clean TiN(100) surface, reaction [C2H2N3]* + Ru(EtCp)2 → EtCp* + [C2H2N3]Ru(EtCp)* (Ru(EtCp)2 = bis(ethylcyclopentadienyl)ruthenium) at a full inhibitor layer of 1,2,4-triazole (bound by triazole → C2H2N3* + ½ H2; 5.6 per nm²), less one molecule per cell,, 1.78 nm² surface unit cell by rev-vdW-DF2//r2SCAN+rVV10 (remark: not checked against measurements; a lower path may exist; from a constrained structure, not a true saddle) → energy of the transition state with respect to the separated reactants 5.02 eV, ETS − EIS, with the adsorbed state as initial state (IS) 5.89 eV
methylated amorphous SiO2 (a model of SiOCH), with 2.8 Si-CH3 and 1.4 OH per nm², reaction O-H* + RuCpEt(CO)2 → O-RuEt(CO)2* + CpH (RuCpEt(CO)2 = dicarbonyl(cyclopentadienyl)(ethyl)ruthenium) at a full inhibitor layer of (dimethylamino)trimethylsilane (bound by SiMe3(NMe2) + H* → SiC3H9* + C2H7N; 0.7 per nm²), 1.45 nm² cell by ωB97M-V//r2SCAN+rVV10 (remark: not checked against measurements; one patch of a glass that a learned potential made; the slab may have a lower form) → energy of the transition state with respect to the separated reactants 1.33 eV, ETS − EIS, with the adsorbed state as initial state (IS) 2.02 eV, ΔETS, inhibited minus uninhibited surface, each at its best site 0.50 eV, adsorbed-product state energy with respect to the isolated reactants 0.70 eV, reaction energy from the separated reactants to the separated products 1.81 eV
Mo (110), bare, reaction [C4H9O3P]H* + Hf(NMe2)4 → [C4H9O3P]Hf(NMe2)3* + HNMe2 (Hf(NMe2)4 = tetrakis(dimethylamido)hafnium) at a full inhibitor layer of butylphosphonic acid (bound by BuPO3H2 → PC4H10O3* + ½ H2; 5.9 per nm²), 1.54 nm² surface unit cell by r2SCAN+rVV10 (remark: not checked against measurements; from a constrained structure, not a true saddle) → energy of the transition state with respect to the separated reactants 5.12 eV, ETS − EIS, with the adsorbed state as initial state (IS) 5.67 eV
amorphous Si40C44H60 (SiC:H, [H] = 42 at.%), reaction Si-Si + HCl → Si-Cl + H-Si of one molecule with one Si-Si bond, lowest identified by screening such bonds by PBE0-D3(BJ) on r2SCAN+rVV10 geometries (remark: barely checked against measurements; the glass is a bond-switching model; probably about 0.2 eV too low, to judge by coupled cluster on molecules) → reaction barrier measured from the free molecule and the empty glass 0.35 eV
bare W(110), reaction HfCp(NMe2)3 → Hf(C5H5)(NMe2)2* + NMe2* (HfCp(NMe2)3 = (cyclopentadienyl)tris(dimethylamido)hafnium) at a full inhibitor layer of benzotriazole (bound by benzotriazole → C6H5N3*; 2.0 per nm²), 1.48 nm² cell by r2SCAN+rVV10 (remark: not checked against measurements; an unconfirmed saddle) → energy of the transition state with respect to the separated reactants 1.39 eV, ETS − EIS, with the adsorbed state as initial state (IS) 2.64 eV, ΔETS, inhibited minus uninhibited surface, each at its best site 4.35 eV
bare Ru(0001), reaction AlMe2(OiPr) → AlMe(OiPr)* + Me* (AlMe2(OiPr) = isopropoxodimethylaluminium) at a full inhibitor layer of acetylacetone (enol) (bound by Hacac → C5H7O2* + ½ H2; 2.5 per nm²), 1.57 nm² cell by rev-vdW-DF2//r2SCAN+rVV10 (remark: not checked against measurements; the inhibitors move aside, over an unknown barrier) → energy of the transition state with respect to the separated reactants -0.25 eV, ETS − EIS, with the adsorbed state as initial state (IS) 0.97 eV, adsorbed-product state energy with respect to the isolated reactants -0.76 eV
amorphous HfO2 surface bearing 6.7 OH groups per nm², reaction [C4H10O3Si]H* + HfCp(NMe2)3 → [C4H10O3Si]Hf(C5H5)(NMe2)2* + HNMe2 (HfCp(NMe2)3 = (cyclopentadienyl)tris(dimethylamido)hafnium) at a full inhibitor layer of butyltrihydroxysilane (bound by Si(nBu)(OH)3 + OH* → SiC4H11O3* + H2O; 4.2 per nm²), 1.19 nm² surface unit cell by ωB97M-V//r2SCAN+rVV10 (remark: not checked against measurements; from a constrained structure, not a true saddle; one patch of a glass that a learned potential made; the reference layer relaxed to a lower form) → energy of the transition state with respect to the separated reactants -0.53 eV, ETS − EIS, with the adsorbed state as initial state (IS) 0.44 eV
amorphous Al2O3 with 7.2 OH per nm², reaction O-H* + MoO2Cl2 → O-MoO2Cl* + HCl at a full inhibitor layer of methanesulfonic acid (bound by MeSO3H + OH* → CH3SO3* + H2O; 3.6 per nm²), 1.11 nm² cell by HSE06-D3(BJ)//r2SCAN+rVV10 (remark: not checked against measurements; one patch of a glass that a learned potential made; the slab has a lower form) → energy of the transition state with respect to the separated reactants 1.06 eV, ETS − EIS, with the adsorbed state as initial state (IS) 2.10 eV, adsorbed-product state energy with respect to the isolated reactants 0.14 eV, reaction energy from the separated reactants to the separated products 0.35 eV
amorphous Si3N4 with 4.3×10¹⁴ cm⁻² NH2 and 4.3×10¹⁴ cm⁻² NH, reaction N-H* + Hf(NO3)4 → N-Hf(NO3)3* + HNO3 at a full inhibitor layer of acetylacetone (enol) (bound by Hacac + NH2* → C5H7O2* + NH3; 3.4 per nm²), 1.16 nm² surface unit cell by ωB97M-V//r2SCAN+rVV10 (remark: not checked against measurements; from a constrained structure, not a true saddle; its edge-sharing tetrahedra may be unusually reactive; one patch of a glass that a learned potential made; the slab has a lower form) → energy of the transition state with respect to the separated reactants 3.36 eV, ETS − EIS, with the adsorbed state as initial state (IS) 4.97 eV, ΔETS, inhibited minus uninhibited surface, each at its best site 4.15 eV
Cu (111), bare, reaction [C4H9S]* + TaCl5 → Cl* + [C4H9S]TaCl4 at a full inhibitor layer of butanethiol (bound by BuSH → C4H9S* + ½ H2; 6.1 per nm²), less one molecule per cell,, 1.48 nm² surface unit cell by optB88-vdW//r2SCAN+rVV10 (remark: not checked against measurements; from a constrained structure, not a true saddle; the top may be a constrained point on the way into the layer) → energy of the transition state with respect to the separated reactants 0.22 eV